Calculated properties

r2SCAN meta-GGA run on Ti2TaAu2N2 in P63/mmc, (0001) surface finished: surface energy = 1.00 J/m2
HSE06 hybrid DFT run on orthorhombic Cd3SiO4F2 in Pnma finished: theoretical least direct gap = 3.68 eV, theoretical band gap with spin-orbit coupling = 3.68 eV, density = 5.62 g/cm³, energy above competing phases = -18 meV/atom